Calculations on CsAuI2Br in I4/mmm with r²SCAN+rVV10 yield a ρ$_{calc}$ of 5.79 g/cm³, an energy above the convex hull of competing phases of -1 meV/atom and a cohesion energy of 2.69 eV/atom. With r2SCAN, we obtain for Cu$_{11}$Cs$_{14}$O$_{13}$ in P1, no. 1 a formation energy from the elements of -1.1 eV/atom.